Calculated properties

monoclinic BiRu₂O₅ (bismuth ruthenium oxide) [No. 14]
functional: r2SCAN+rVV10
magnetic moment: 0.06 μB per atom